Computed values

Compound	Symmetry	Method	Calculated energy gap [eV]
CaF6MgRb2	No. 127	DD-r2SCANH with spin-orbit coupling	12.75
As4Ir3KRu	No. 28	DFT-r2SCAN	0.00